Simulation summary

Within r²SCAN, a Ga atom (bonded to 4 O at 1.82 to 1.87 Å) (the higher in coupling of 2 such) in amorphous InGaZnO$_{4}$ with a low mass density of 5.24 g cm⁻³ (defect-free quenched configuration #6) (remark: such values missed their lab check; a learned potential made the glass) is found to have a C_Q(⁷¹Ga) of 15.8 MHz and a η$_{Q}$ of 0.40. Within r²SCAN, a Ga atom (bonded to 4 O; 3.41 Å from the defect) at interstitial H (charge -1; as H on metal; nearest metals Zn at 1.7 Å, Zn at 1.7 Å, Ga at 2.8 Å, Ga at 3.0 Å and Ga at 3.4 Å) in amorphous In-Ga-Zn-O (In:Ga:Zn = 1:3:2) (remark: such values missed their lab check; a learned potential made the glass; usually not the lowest form at this charge) is found to have a C_Q(⁷¹Ga) of -16.0 MHz and a η$_{Q}$ of 0.14. A Ga atom (bonded to 4 O; 3.53 Å from the defect) at an O vacancy (charge +2; the missing O was bonded to 3 Ga; nearest metals Ga at 2.4 Å, Ga at 2.4 Å, Ga at 3.0 Å, Ga at 3.2 Å and Ga at 3.5 Å) in amorphous Ga2O3 was studied in r²SCAN (remark: such values missed their lab check; a learned potential made the glass; includes a lasting rearrangement of the glass), where its C_Q(⁷¹Ga) equals 14.2 MHz and its η$_{Q}$ equals 0.81.